Crystal & Symmetry & System & Method & Density of states within about 0.4 eV of the Fermi level [states/eV per atom] \\
\hline
HfTi$_2$Mn$_8$Zn & P3m1 & W$_\text{Mn}$ (next to 3 Hf, 6 Mn and 3 Ti), doped with 4.17% tungsten & HSE06 hybrid DFT & 0.547 \\